Q: What does r2SCAN+rVV10 give for K5OIBr2 (Immm)?
A: The field gradient Vzz (O) is -1.35 ×10²¹ V/m², the field gradient's asymmetry (O) is 0.90, the quadrupole coupling size (O) is 0.833 MHz, the highest NQR line (O) is 0.224 MHz, the field gradient Vzz (I) is 3.46 ×10²¹ V/m² and the field gradient's asymmetry (I) is 0.71.

Q: What does r2SCAN give for Ba3Pd7B2 (R-3m)?
A: The field gradient Vzz (B) is -0.39 ×10²¹ V/m², the field gradient's asymmetry (B) is 0.00, the quadrupole coupling size (B) is 0.383 MHz and the highest NQR line (B) is 0.191 MHz.

Q: What does r2SCAN give for CeNF (P4/nmm)?
A: The field gradient Vzz (F) is 0.77 ×10²¹ V/m² and the field gradient's asymmetry (F) is 0.00.

Q: What does r2SCAN give for Ti2PtN (Cmcm)?
A: The field gradient Vzz (N) is 0.83 ×10²¹ V/m², the field gradient's asymmetry (N) is 0.15, the quadrupole coupling size (N) is 0.408 MHz and the highest NQR line (N) is 0.321 MHz.

Q: What does r2SCAN give for RbKCrO4 (P2_1/m)?
A: The field gradient Vzz (Rb) is -1.51 ×10²¹ V/m², the field gradient's asymmetry (Rb) is 0.96, the quadrupole coupling size (Rb) is 4.86 MHz, the highest NQR line (Rb) is 2.78 MHz, the field gradient Vzz (K) is -2.20 ×10²¹ V/m² and the field gradient's asymmetry (K) is 0.70.

Task: estimate the r2SCAN result for CuAlAsO (P4/nmm).
Answer: field gradient Vzz (Cu) 0.96 ×10²¹ V/m², field gradient's asymmetry (Cu) 0.00, quadrupole coupling size (Cu) 5.11 MHz, highest NQR line (Cu) 2.56 MHz, field gradient Vzz (Al) 2.29 ×10²¹ V/m² and field gradient's asymmetry (Al) 0.00

Task: estimate the r2SCAN result for AgAu4Ga (Imma).
Answer: field gradient Vzz (Ag) -1.16 ×10²¹ V/m², field gradient's asymmetry (Ag) 0.75, field gradient Vzz (Ga) 8.63 ×10²¹ V/m², field gradient's asymmetry (Ga) 0.52, quadrupole coupling size (Ga) 35.7 MHz and highest NQR line (Ga) 18.6 MHz

Task: estimate the r2SCAN result for PdCu4Al2 (I4/mmm).
Answer: field gradient Vzz (Pd) -0.47 ×10²¹ V/m², field gradient's asymmetry (Pd) 0.26, quadrupole coupling size (Pd) 7.50 MHz, highest NQR line (Pd) 2.22 MHz, field gradient Vzz (Al) -0.39 ×10²¹ V/m² and field gradient's asymmetry (Al) 0.08

Q: What does r2SCAN give for Ba2AgAu6Bi (C2/m)?
A: The field gradient Vzz (Bi) is 67.7 ×10²¹ V/m², the field gradient's asymmetry (Bi) is 0.85, the quadrupole coupling size (Bi) is 691 MHz and the highest NQR line (Bi) is 108 MHz.

Q: What does r2SCAN+rVV10 give for Cs2SrCaAs2 (P-4m2)?
A: The field gradient Vzz (As) is -4.46 ×10²¹ V/m², the field gradient's asymmetry (As) is 0.09, the quadrupole coupling size (As) is 33.6 MHz and the highest NQR line (As) is 16.8 MHz.

Task: estimate the r2SCAN result for Sr2InSn5 (Immm).
Answer: field gradient Vzz (Sr) 6.77 ×10²¹ V/m², field gradient's asymmetry (Sr) 0.11, quadrupole coupling size (Sr) 49.9 MHz, highest NQR line (Sr) 8.31 MHz, field gradient Vzz (In) -6.67 ×10²¹ V/m² and field gradient's asymmetry (In) 0.57

Task: estimate the r2SCAN result for Ba4MnGa2S6F4 (Cmce).
Answer: field gradient Vzz (Ba) 3.42 ×10²¹ V/m², field gradient's asymmetry (Ba) 0.84, quadrupole coupling size (Ba) 19.5 MHz, highest NQR line (Ba) 10.8 MHz, field gradient Vzz (Mn) 1.18 ×10²¹ V/m² and field gradient's asymmetry (Mn) 0.78

Q: What does r2SCAN give for Rb4SnO4 (P-1)?
A: The field gradient Vzz (Sn) is -3.39 ×10²¹ V/m² and the field gradient's asymmetry (Sn) is 0.73.

Q: What does r2SCAN give for La3AlGe3 (Imm2)?
A: The field gradient Vzz (Al) is -0.79 ×10²¹ V/m², the field gradient's asymmetry (Al) is 0.31, the quadrupole coupling size (Al) is 2.81 MHz and the highest NQR line (Al) is 0.829 MHz.

Task: estimate the r2SCAN+rVV10 result for Cs2Cd2Te2Se (C2/m).
Answer: field gradient Vzz (Te) -14.5 ×10²¹ V/m², field gradient's asymmetry (Te) 0.72, field gradient Vzz (Se) 30.1 ×10²¹ V/m² and field gradient's asymmetry (Se) 0.12

Q: What does r2SCAN+rVV10 give for CsPuGeSe3 (P21/m)?
A: The field gradient Vzz (Cs) is -6.73 ×10²¹ V/m², the field gradient's asymmetry (Cs) is 0.70, the quadrupole coupling size (Cs) is 0.558 MHz, the highest NQR line (Cs) is 0.113 MHz, the field gradient Vzz (Ge) is -8.55 ×10²¹ V/m² and the field gradient's asymmetry (Ge) is 0.30.

Task: estimate the r2SCAN result for FrTa(PO4)2 (C2/m).
Answer: field gradient Vzz (Fr) 8.86 ×10²¹ V/m², field gradient's asymmetry (Fr) 0.30, field gradient Vzz (Ta) 6.20 ×10²¹ V/m², field gradient's asymmetry (Ta) 0.67, quadrupole coupling size (Ta) 475 MHz and highest NQR line (Ta) 96.9 MHz

Task: estimate the r2SCAN result for La2Pd2Ga (P4/mbm).
Answer: field gradient Vzz (La) -3.33 ×10²¹ V/m², field gradient's asymmetry (La) 0.62, quadrupole coupling size (La) 16.6 MHz, highest NQR line (La) 3.41 MHz, field gradient Vzz (Pd) 12.6 ×10²¹ V/m² and field gradient's asymmetry (Pd) 0.62

Task: estimate the r2SCAN result for Y3NiAl3Si2 (P-62m).
Answer: field gradient Vzz (Al) -1.53 ×10²¹ V/m², field gradient's asymmetry (Al) 0.16, quadrupole coupling size (Al) 5.42 MHz, highest NQR line (Al) 1.62 MHz, field gradient Vzz (Si) -3.85 ×10²¹ V/m² and field gradient's asymmetry (Si) 0.00

Q: What does r2SCAN give for Sc3SbP (Pmmn)?
A: The field gradient Vzz (Sb) is 7.40 ×10²¹ V/m², the field gradient's asymmetry (Sb) is 0.44, the quadrupole coupling size (Sb) is 97.1 MHz, the highest NQR line (Sb) is 28.1 MHz, the field gradient Vzz (P) is 1.66 ×10²¹ V/m² and the field gradient's asymmetry (P) is 0.11.

Q: What does r2SCAN give for PdGa4Al (I4/mcm)?
A: The field gradient Vzz (Pd) is 1.28 ×10²¹ V/m², the field gradient's asymmetry (Pd) is 0.00, the quadrupole coupling size (Pd) is 20.4 MHz, the highest NQR line (Pd) is 6.13 MHz, the field gradient Vzz (Ga) is -1.11 ×10²¹ V/m² and the field gradient's asymmetry (Ga) is 0.48.

Q: What does r2SCAN+rVV10 give for Rb2LaYS4 (P2/m)?
A: The field gradient Vzz (La) is 6.83 ×10²¹ V/m², the field gradient's asymmetry (La) is 0.38, the quadrupole coupling size (La) is 34.0 MHz, the highest NQR line (La) is 7.18 MHz, the field gradient Vzz (Y) is 2.53 ×10²¹ V/m² and the field gradient's asymmetry (Y) is 0.02.

Task: estimate the r2SCAN result for CaMg9Ag3 (C2/m).
Answer: field gradient Vzz (Ca) -0.56 ×10²¹ V/m², field gradient's asymmetry (Ca) 0.18, quadrupole coupling size (Ca) 0.549 MHz and highest NQR line (Ca) 0.117 MHz

Task: estimate the r2SCAN result for ScMg3Zr3 (P6_3/m).
Answer: field gradient Vzz (Sc) 0.95 ×10²¹ V/m², field gradient's asymmetry (Sc) 0.00, quadrupole coupling size (Sc) 5.04 MHz, highest NQR line (Sc) 1.08 MHz, field gradient Vzz (Mg) -0.61 ×10²¹ V/m² and field gradient's asymmetry (Mg) 0.11